With r2SCAN shifted to the HSE06 gap, we obtain for monoclinic RbAuSe2O8 (space group C2/m) an onset of direct absorption at 1 per μm of 3.74 eV, a calculated onset above band gap of 0.55 eV, an onset of direct absorption at 10 per μm of 3.79 eV, a direct absorption at 589 nm of 0.00 per μm and an efficiency of an ideal solar cell 0.5 μm thick by direct absorption of 0.6 %.
With r2SCAN shifted to the HSE06 gap, we obtain for monoclinic AgGdP4O12 (space group P21/c) an onset of direct absorption at 1 per μm of 6.52 eV, a calculated onset above band gap of 0.84 eV, an onset of direct absorption at 10 per μm of 8.39 eV, a direct absorption at 589 nm of 0.00 per μm and an efficiency of an ideal solar cell 0.5 μm thick by direct absorption of 0.0 %.
Calculations on monoclinic KOH·4H2O (space group P21/c) with r2SCAN+rVV10 shifted to the HSE06 gap yield an onset of direct absorption at 1 per μm of 6.87 eV, a calculated onset above band gap of 0.21 eV, an onset of direct absorption at 10 per μm of 7.77 eV, a direct absorption at 589 nm of 0.00 per μm and an efficiency of an ideal solar cell 0.5 μm thick by direct absorption of 0.0 %.
With r2SCAN shifted to the HSE06 gap, we obtain for Pb5(PO4)3F (space group P63/m) an onset of direct absorption at 1 per μm of 5.25 eV, a calculated onset above band gap of 0.21 eV, an onset of direct absorption at 10 per μm of 5.50 eV, a direct absorption at 589 nm of 0.00 per μm and an efficiency of an ideal solar cell 0.5 μm thick by direct absorption of 0.0 %.
Calculations on Cs3Sr2NpO6 (space group C2/m) with r2SCAN shifted to the HSE06 gap yield an onset of direct absorption at 1 per μm of 3.30 eV, a calculated onset above band gap of 0.32 eV, an onset of direct absorption at 10 per μm of 5.44 eV, a direct absorption at 589 nm of 0.00 per μm and an efficiency of an ideal solar cell 0.5 μm thick by direct absorption of 1.6 %.
Calculations on orthorhombic ZnCO3 (zinc(II) carbonate) (space group Pnma) with r2SCAN shifted to the HSE06 gap yield an onset of direct absorption at 1 per μm of 6.20 eV, a calculated onset above band gap of 0.31 eV, an onset of direct absorption at 10 per μm of 7.17 eV, a direct absorption at 589 nm of 0.00 per μm and an efficiency of an ideal solar cell 0.5 μm thick by direct absorption of 0.0 %.
Calculations on K4CdV5O15Cl (space group P4) with r2SCAN shifted to the HSE06 gap yield an onset of direct absorption at 1 per μm of 3.62 eV, a calculated onset above band gap of 0.08 eV, an onset of direct absorption at 10 per μm of 4.05 eV, a direct absorption at 589 nm of 0.00 per μm and an efficiency of an ideal solar cell 0.5 μm thick by direct absorption of 0.8 %.
With r2SCAN shifted to the HSE06 gap, we obtain for hexagonal Mg3Ba4H14 (space group P-62m) an onset of direct absorption at 1 per μm of 4.25 eV, a calculated onset above band gap of 0.62 eV, an onset of direct absorption at 10 per μm of 4.55 eV, a direct absorption at 589 nm of 0.00 per μm and an efficiency of an ideal solar cell 0.5 μm thick by direct absorption of 0.0 %.
Calculations on monoclinic GaBiO3 (space group Cm) with r2SCAN shifted to the HSE06 gap+SOC yield an onset of direct absorption at 1 per μm of 3.74 eV, a calculated onset above band gap of 0.70 eV, an onset of direct absorption at 10 per μm of 4.25 eV, a direct absorption at 589 nm of 0.00 per μm and an efficiency of an ideal solar cell 0.5 μm thick by direct absorption of 0.3 %.
With r2SCAN+rVV10 shifted to the HSE06 gap, we obtain for triclinic C10H20CdN10O10 (space group P-1) an onset of direct absorption at 1 per μm of 4.46 eV, a calculated onset above band gap of 0.04 eV, an onset of direct absorption at 10 per μm of 4.61 eV, a direct absorption at 589 nm of 0.00 per μm and an efficiency of an ideal solar cell 0.5 μm thick by direct absorption of 0.0 %.
Calculations on monoclinic W2O11P2 (space group P21/m) with r2SCAN shifted to the HSE06 gap yield an onset of direct absorption at 1 per μm of 3.97 eV, a calculated onset above band gap of 0.14 eV, an onset of direct absorption at 10 per μm of 4.47 eV, a direct absorption at 589 nm of 0.00 per μm and an efficiency of an ideal solar cell 0.5 μm thick by direct absorption of 0.1 %.
Calculations on orthorhombic NaScSe2O6 (space group Pnma) with r2SCAN shifted to the HSE06 gap yield an onset of direct absorption at 1 per μm of 5.61 eV, a calculated onset above band gap of 0.23 eV, an onset of direct absorption at 10 per μm of 5.77 eV, a direct absorption at 589 nm of 0.00 per μm and an efficiency of an ideal solar cell 0.5 μm thick by direct absorption of 0.0 %.